At the GLLB-SC level, Ag2PbO2 (C2/c) (biaxial ε∥ = -3%, (001) plane) shows a calculated smallest direct gap of 3.057 eV.
At the r²SCAN level, Zn2Hg2Se3Te (Pm) (at 8 GPa) shows a calculated smallest direct gap of 0.775 eV.
At the HSE level, zinc-blende InAs (F-43m) (-4.5% biaxial strain in the (001) plane) shows a calculated smallest direct gap of 0.455 eV. Experimentally, unstrained InAs (F-43m) has a band gap of 0.35 eV (300 K).
At the HSE level, Cs2CdPbBr6 (Fm-3m) (biaxial ε∥ = -2%, (001) plane) shows a calculated smallest direct gap of 3.509 eV.
At the GGA-PBE level, YAl3B2N6 (P3m1) shows a calculated smallest direct gap of 2.550 eV.
At the HSE06@PBE level, HfZrN2O (Cm) shows a calculated smallest direct gap of 3.330 eV.
At the HSE06@PBE level, Pb3HfZr2O9 (P3m1) (+3% biaxial (0001) strain at constant perpendicular cell length) shows a calculated smallest direct gap of 4.148 eV.
According to GGA-PBE, GeSiO4 (P2_1) has a calculated smallest direct gap of 4.301 eV.